DFT results

We ran SevenNet-0+D3(BJ) (machine-learned potential) on TiO2 (P6222) (started as P3221) and found that its ΔE (vs. P63/mmc phase) is -30.80 meV/atom.